{"compound": "Ti₃Ru", "space_group": "P4/mmm", "method": "RPA@PBEsol", "remark": "doubtful: it includes the strain energy of another functional's geometry", "energy per atom referenced to the Immm structure [meV/atom]": 38.72}